Compound & Space group & Case & Method & Result & expt. \\
\hline
Cd$_3$IrO$_6$ & R$\bar{3}$, rhombohedral & - & r2SCAN & calculated density 8.04 g/cm³; energy relative to competing phases 57 meV/atom; cohesive energy 3.76 eV/atom & - \\
Sr4Ni3C5 & C2/m & no spin & r2SCAN & calculated density 4.59 g/cm³; cohesive energy 5.12 eV/atom; density of states at the Fermi energy 0.206 per eV per atom & - \\
InPaO$_4$ & Pbcn, orthorhombic & - & r2SCAN & calculated density 8.07 g/cm³; energy relative to competing phases 50 meV/atom; cohesive energy 6.32 eV/atom & - \\
CuSn$_2$Bi$_3$ & P3m1, trigonal & - & r²SCAN+rVV10 & calculated density 9.01 g/cm³; energy relative to competing phases 53 meV/atom; cohesive energy 3.07 eV/atom; density of states at the Fermi energy 0.29 per eV per atom & - \\
NiB$_{12}$ & R$\bar{3}$m, rhombohedral & - & r2SCAN & calculated density 3.37 g/cm³; cohesive energy 5.97 eV/atom & NiB12 (phase not stated): density 3.107 g/cm³ (X-ray) \\
HfTa2SiB2O12 & I41md & - & HSE06 & calculated density 7.61 g/cm³; energy relative to competing phases 71 meV/atom & - \\
Pt$_2$NiGa & I4/mmm, tetragonal & - & r2SCAN & calculated density 15.59 g/cm³; energy relative to competing phases 15 meV/atom; cohesive energy 5.17 eV/atom; density of states at the Fermi energy 0.48 per eV per atom & - \\
SrTiO & P4/nmm, tetragonal & - & r2SCAN & calculated density 4.80 g/cm³; energy relative to competing phases 97 meV/atom; cohesive energy 5.01 eV/atom; density of states at the Fermi energy 0.47 per eV per atom & - \\
Hg$_2$SiOF$_6$ & Fd$\bar{3}$m, cubic & - & r2SCAN & calculated density 7.70 g/cm³; energy relative to competing phases 19 meV/atom; cohesive energy 3.64 eV/atom & - \\
YAl$_4$N$_5$ & Pca2$_1$, orthorhombic & - & r2SCAN & calculated density 3.87 g/cm³; energy relative to competing phases 39 meV/atom; cohesive energy 5.90 eV/atom & - \\
NiIrCl5 & P-3 & - & r²SCAN+U+rVV10 & calculated density 4.80 g/cm³; energy relative to competing phases 2 meV/atom & - \\
SrCaMoO$_5$ & P2$_1$/c, monoclinic & - & r2SCAN & calculated density 4.79 g/cm³; energy relative to competing phases 68 meV/atom; cohesive energy 5.78 eV/atom & - \\
Ba$_3$Sb$_2$P$_4$ & P$\bar{1}$, triclinic & - & r2SCAN & calculated density 4.43 g/cm³; energy relative to competing phases 94 meV/atom; cohesive energy 3.63 eV/atom; density of states at the Fermi energy 0.07 per eV per atom & - \\
Ag$_2$S (silver(I) sulfide) & P1, triclinic & NSP calculation & r²SCAN+rVV10 & calculated density 6.66 g/cm³; cohesive energy 3.21 eV/atom & Ag2S (P21/c): cohesive energy 3.03 eV per atom (heats of formation); Ag2S (acanthite, P21/c): density 7.2 g/cm³ (printed as specific gravity) \\
Ge$_2$SbTe$_2$ & R$\bar{3}$m, rhombohedral & - & vdW-DF3-opt2 & calculated density 6.13 g/cm³; energy relative to competing phases 25 meV/atom; density of states at the Fermi energy 0.12 per eV per atom & - \\
Cu3GeO5 & P63/mmc & - & r2SCAN & calculated density 5.42 g/cm³; energy relative to competing phases 287 meV/atom; cohesive energy 4.14 eV/atom; density of states at the Fermi energy 0.65 per eV per atom & - \\
Cu$_3$InO$_6$ & P2$_1$/c, monoclinic & - & r2SCAN & calculated density 6.25 g/cm³; energy relative to competing phases 129 meV/atom; cohesive energy 3.92 eV/atom; density of states at the Fermi energy 0.19 per eV per atom & - \\
BaSrCa2Si2 & Pmn21 & - & r2SCAN & calculated density 3.15 g/cm³; energy relative to competing phases 5 meV/atom; cohesive energy 3.42 eV/atom & - \\
Pb$_3$ZrO$_5$ & P$\bar{1}$, triclinic & NSP calculation & r²SCAN+rVV10 & calculated density 8.67 g/cm³; cohesive energy 5.34 eV/atom & - \\
AlHTe & P21/c & - & r²SCAN+rVV10 & calculated density 4.10 g/cm³; energy relative to competing phases 27 meV/atom; cohesive energy 3.16 eV/atom & - \\
Li$_4$NiCu$_{22}$ & F$\bar{4}$3m, cubic & - & r2SCAN & calculated density 7.95 g/cm³; energy relative to competing phases 17 meV/atom; cohesive energy 3.58 eV/atom; density of states at the Fermi energy 0.33 per eV per atom & - \\
CdBe$_2$O$_3$ & P4$_2$/mnm, tetragonal & - & r2SCAN & calculated density 5.18 g/cm³; energy relative to competing phases 108 meV/atom; cohesive energy 5.16 eV/atom & - \\
Hf$_3$P$_4$ & R$\bar{3}$m, rhombohedral & - & r²SCAN+rVV10 & calculated density 8.13 g/cm³; cohesive energy 6.01 eV/atom; density of states at the Fermi energy 0.336 per eV per atom & - \\
Ti2WN2 & P4/nmm & - & r2SCAN & calculated density 9.36 g/cm³; energy relative to competing phases 71 meV/atom; cohesive energy 6.87 eV/atom; density of states at the Fermi energy 0.23 per eV per atom & - \\